crystal; space group; functional; computed direct band gap [eV]
ScUS3; Cmcm; DFT (r2SCAN); 0.25
LiZnAl4As5; I-4; hybrid DFT (HSE06); 2.44
Ba3Sn2O5(OH)4; C2/m; DFT (r2SCAN); 3.17
Pb2Mn3Ge2O12; R-3; hybrid DFT (HSE06); 0.51